RPA@r2SCAN run on BaPdAs (P-6m2) finished: formation energy from the elements = -1.02 eV per atom
DFT-r2SCAN run on Ti3Co2IrAl6 (Cmmm) finished: formation energy from the elements = -0.56 eV per atom